At the rSCAN level, SnCdAsSb (R3m) (+4.5% uniaxial strain along [0001], other dimensions held) shows a calculated electronic band gap of 0.0 eV.

According to r2SCAN+D3(BJ)-ATM, AlGaCaSe2S2 (P2_1) has a calculated electronic band gap of 1.7 eV.

At the HSE06 level, Al4SbAs3 (P2_1) shows a calculated electronic band gap of 0.7 eV.

At the r2SCAN+D3(BJ) level, In3Ru (P4_2/mnm) (+2.4% biaxial strain in the (110) plane) shows a calculated electronic band gap of 0.3 eV.